Simulation summary

La₂O₃(0001) (hexagonal, hydroxylated, 10.0 OH/nm²), reaction [C4H9S]* + Ru(tmm)(CO)3 → [C4H9S]Ru(tmm)(CO)2* + CO (Ru(tmm)(CO)3 = tricarbonyl(trimethylenemethane)ruthenium) at a full inhibitor layer of butanethiol (bound by BuSH + OH* → C4H9S* + H2O; 5.8 per nm²), 1.20 nm² cell
functional: HSE06-D3(BJ)//r²SCAN+rVV10
remark: not checked against measurements; from a constrained structure, not a true saddle; the slab has a lower form; the surface has many forms, and lower ones may exist
ETS relative to the separated reactants: 6.03 eV
Ea from the adsorbed state: 6.36 eV

β-Si₃N₄(0001) with 6.0 Si-H/nm² and 6.0 NH/nm², reaction MoF6 → MoF5* + F* (opening one of the surface's Si-N bonds), 1.50 nm² cell
functional: r²SCAN+rVV10
Mo–N separation at the saddle point for the bond that forms: 2.13 Å
F–Si separation at the saddle point for the bond that forms: 1.82 Å
dTS(Mo–F) of the bond cleaved in the reaction: 2.20 Å
dTS(N–Si) of the bond cleaved in the reaction: 2.12 Å
lower bound on the imaginary frequency along the reaction coordinate at the transition state: 118 cm-1

bare Cu(111), reaction SiH3(NSi2H6) → SiH3* + NSi2H6* at a full inhibitor layer of aniline (bound by aniline → C6H6N* + ½ H2; 5.4 per nm²), less one molecule per cell,, 1.48 nm² cell
functional: r²SCAN+rVV10
remark: not checked against measurements; the inhibitors move aside, over an unknown barrier
ETS relative to the separated reactants: 0.56 eV
Ea from the adsorbed state: 0.89 eV
ΔETS, inhibited minus uninhibited surface, each at its best site: 1.07 eV

OH-terminated amorphous SiO₂ (4.1 OH nm⁻²), reaction O-H* + RuO4 → O-RuO3(OH)* at a full inhibitor layer of (dimethylamino)dimethyl(octyl)silane (bound by SiMe2(nOct)(NMe2) + H* → SiC10H23* + C2H7N; 2.8 per nm²), less one molecule per cell,, 1.45 nm² cell
functional: optB88-vdW//r²SCAN+rVV10
remark: not checked against measurements; an unconfirmed saddle; one patch of a glass that a learned potential made; the reference layer relaxed to a lower form; the slab has a lower form
ETS relative to the separated reactants: 0.76 eV
Ea from the adsorbed state: 1.33 eV
ΔETS, inhibited minus uninhibited surface, each at its best site: 0.23 eV

amorphous HfO₂ with no terminating surface groups, reaction Mo(PhEt)2 → Mo(PhEt)* + PhEt (Mo(PhEt)2 = bis(ethylbenzene)molybdenum), 1.19 nm² cell, gas at 10 Pa
functional: transition-state theory on r²SCAN+rVV10
remark: this method missed its lab check on sticking probabilities; a higher saddle may lie on the way; a lower path may exist; an unconfirmed saddle; an upper limit; crowded by its periodic images; one patch of a glass that a learned potential made
Arrhenius activation energy of the surface reaction starting from the adsorbed state at 250 °C: 1.72 eV
log10 of the frequency factor for reaction of the adsorbed molecule in s⁻¹ at 250 °C: 12.6
log10 of the first-order rate constant for reaction of the adsorbed species, in s⁻¹, at 250 °C: -3.9

bare NiSi(010), in the setting Pnma, whose b is the shortest axis, reaction MoO2Cl2 → MoO2Cl2* (between the inhibitors) at a full inhibitor layer of butanethiol (bound by BuSH → C4H9S* + H*; 4.4 per nm²), less one molecule per cell,, 1.13 nm² cell, gas at 10 Pa
functional: transition-state theory on r²SCAN+rVV10
remark: not checked against measurements; from a constrained structure, not a true saddle; other bonds change too; the reference layer relaxed to a lower form; the slab has a lower form; the top may be a constrained point on the way into the layer; with estimated vibrations
lg(r_net / s⁻¹) per site, competing pathways excluded, T = 250 °C: 2.0
lg(r_net / s⁻¹) per site, competing pathways excluded, T = 400 °C: 1.5
lg(r_net / s⁻¹) per site, competing pathways excluded, T = 550 °C: 1.1

clean W(110) surface, reaction C4H11O3Si* + H2 → Si(nBu)(OH)3 + H* at a full inhibitor layer of butyltrihydroxysilane (bound by Si(nBu)(OH)3 → SiC4H11O3* + ½ H2; 5.4 per nm²), 1.48 nm² cell, gas at 10 Pa
functional: transition-state theory on optB88-vdW//r²SCAN+rVV10
remark: r2SCAN+rVV10 missed its lab check on layers' densities and losses; a higher saddle may lie on the way; may be too slow, as its settled product isn't used
lg(r_net / s⁻¹) per site, competing pathways excluded, T = 150 °C: -18.5
lg(r_net / s⁻¹) per site, competing pathways excluded, T = 250 °C: -12.9
lg(r_net / s⁻¹) per site, competing pathways excluded, T = 350 °C: -10.2
lg(r_net / s⁻¹) per site, competing pathways excluded, T = 450 °C: -8.4

clean (100)-oriented TiN surface, reaction Co(CO)3(NO) → O* + C3CoNO3* at a full inhibitor layer of aniline (bound by aniline → C6H6N* + ½ H2; 4.5 per nm²), 1.78 nm² cell
functional: rev-vdW-DF2//r²SCAN+rVV10
remark: not checked against measurements
ETS relative to the separated reactants: 2.26 eV
Ea from the adsorbed state: 2.50 eV
ΔETS, inhibited minus uninhibited surface, each at its best site: 3.50 eV
ΔE_rxn (separated reactants → adsorbed products): 0.64 eV

a-MoO₃ surface (4.1 OH nm⁻²) representing the native oxide of molybdenum, reaction Ru(EtCp)2 → C14H17Ru* + H* (by C-H scission; Ru(EtCp)2 = bis(ethylcyclopentadienyl)ruthenium) at a full inhibitor layer of pyridine (bound by pyridine → C5H4N* + H*; 2.0 per nm²), 1.46 nm² cell, gas at 10 Pa
functional: transition-state theory on optB88-vdW//r²SCAN+rVV10
remark: not checked against measurements; a higher saddle may lie on the way; a structure isn't fully relaxed; from a constrained structure, not a true saddle; its electronic state is in doubt; one patch of a glass that a learned potential made; with estimated vibrations
log10 of the first-order rate constant for reaction of the adsorbed species, in s⁻¹, at 250 °C: -22.2

bare Ru(0001), reaction Rh(acac)3 → Rh(acac)2* + acac* (Rh(acac)3 = tris(acetylacetonato)rhodium), 1.57 nm² cell, gas at 10 Pa
functional: transition-state theory on optB88-vdW//r²SCAN+rVV10
remark: r2SCAN+rVV10 missed its lab check on sticking probabilities; crowded by its periodic images; from a constrained structure, not a true saddle; the adsorbed molecule has a nearly broken bond; with estimated vibrations
log10 of the first-order rate constant for reaction of the adsorbed species, in s⁻¹, at 250 °C: 4.7

OH-terminated amorphous Al₂O₃ (7.2 OH nm⁻²), reaction C8H11O3Si* + H2 → C8H12O3Si + H* at a full inhibitor layer of trimethoxy(phenyl)silane (bound by SiPh(OMe)3 + H* → SiC8H11O2* + CH4O; 1.8 per nm²), 1.11 nm² cell
functional: HSE06-D3(BJ)//r²SCAN+rVV10
remark: r2SCAN+rVV10 missed its lab check on layers' densities and losses; one patch of a glass that a learned potential made; other bonds change too; the slab has a lower form
ΔE_rxn (separated reactants → adsorbed products): 1.13 eV
E(separated products) − E(separated reactants): 3.04 eV
product desorption energy: 1.91 eV

clean Mo(110) surface, reaction [C4H9S]* + AlCl3 → Cl* + [C4H9S]AlCl2* at a full inhibitor layer of butanethiol (bound by BuSH → C4H9S* + ½ H2; 5.9 per nm²), less one molecule per cell,, 1.54 nm² cell
functional: r²SCAN+rVV10
remark: not checked against measurements; the top may be a constrained point on the way into the layer
ETS relative to the separated reactants: -0.08 eV